Simulation summary

Compound, Symmetry, Theory, Formation energy per atom [eV atom⁻¹]
CoMn₂WO₆, "R3, rhombohedral", r2SCAN+U, -1.97
Fe₂CrVO₆, "R3, rhombohedral", r2SCAN+U, -2.08